Calculated properties

monoclinic ZrHgNa2Se4 [P2/m, monoclinic] by r2SCAN+rVV10 shifted to the HSE06 gap -> index of refraction at 589 nm almost perpendicular to the ab-plane 2.93, refractive index along the b axis at 589 nm 4.01, n (λ = 589 nm, E at 7° to a) 4.44
rhombohedral UCs6S6 [R-3, rhombohedral] by r2SCAN+rVV10 -> bulk modulus B 24 GPa
monoclinic Zn2Pd8Hf [C2/m, monoclinic] by r2SCAN -> mean imaginary part of the interband dielectric function from 800 to 2500 nm 43
triclinic C15H12AgN3O3S [P-1, triclinic] by r2SCAN+rVV10 -> ΔE(VB1–VB2) 0.01 eV
trigonal IrLiRb2H6 [P-3m1, trigonal] by r2SCAN shifted to the HSE06 gap with spin–orbit coupling -> ordinary index n_o at 589 nm (E ⊥ c) 1.77, n (E ∥ c, λ = 589 nm) 1.81
hexagonal Fe3Ge2 [P-6m2, hexagonal] by r2SCAN -> reflectance at 450 nm 48 %, reflectance at 550 nm 54 %, reflectance at 633 nm 57 %, reflectance at 650 nm 56 %
orthorhombic AgCu7 [Cmmm, orthorhombic] by r2SCAN -> C11 233 GPa, C12 86.5 GPa, C13 139 GPa, C22 232 GPa, C23 139 GPa, C33 181 GPa
monoclinic CuMg3Sr [P2_1/m, monoclinic] by r2SCAN -> formation enthalpy -0.03 eV per atom